Computed values

Q: What does r2SCANh give for cadmium metatantalate in R3?
A: The calculated E_gap is 4.2 eV.

Task: estimate the HSE06 hybrid DFT result for aluminum antimonate in P-42₁m.
Answer: calculated E_gap 1.7 eV

Task: estimate the HSE06 hybrid DFT result for PtSnTe in Pca21.
Answer: calculated E_gap 0.2 eV

Q: What does GW (G0W0@r2SCAN) give for Be₂B₂O₅ in P2₁ (start: r²SCAN)?
A: The calculated E_gap is 11.6 eV.